compound  case  functional  remark  result
N_O point defect close to the interface of amorphous Al2O3 on amorphous In3GaZn2O8  distance to interface 1 = 0.2 Å, in a-Al2O3, Al coordination number 3  HSE  one site in one model; this method missed its lab check  Fermi-contact term A_iso for N-14, atom of highest spin density, q = 0 19.7 MHz
Al vacancy near the SiO2/polar-Al0.25Ga0.75N interfaces  1.4 Å deep in Al0.25Ga0.75N from interface 2, the N-polar (000-1) face of Al0.25Ga0.75N in contact with SiO2, 4-fold N coordinated  HSE  one site in one model; the defect moves or rebonds away from this site; this method missed its lab check  Fermi-contact term A_iso for N-14, atom of highest spin density, q = +4 30.6 MHz
O vacancy with added N near the amorphous HfO2/amorphous SiO2 interface (model 2)  0.3 Å deep in a-HfO2, measured from interface 1  HSE  one site in one model; this method missed its lab check  Fermi-contact term A_iso for N-14, atom of highest spin density, q = 0 27.2 MHz
substitutional nitrogen (N_O) with additional hydrogen near the a-HfO2/a-In2O3 heterointerface  0.6 Å deep in a-In2O3, measured from interface 1  HSE  one site in one model; the passivant doesn't stay bonded at the defect; its depth differs with its charge; this method missed its lab check  Fermi-contact term A_iso for N-14, atom of highest spin density, q = +5 16.7 MHz
Ga vacancy near the interface of Si3N4 on the polar faces of Al0.25Ga0.75N  5.8 Å into the Al0.25Ga0.75N from interface 1, the metal face, (0001), of Al0.25Ga0.75N against Si3N4, site bonded to 4 N  HSE  one site in one model; this method missed its lab check  Fermi-contact term A_iso for N-14, atom of highest spin density, q = 0 10.3 MHz
O vacancy with added NH near the a-SiO2/a-InGaZnO4 interface  2.2 Å deep in a-InGaZnO4, measured from interface 1  HSE  one site in one model; the passivant doesn't stay bonded at the defect; this method missed its lab check  Fermi-contact term A_iso for N-14, atom of highest spin density, q = +5 17.2 MHz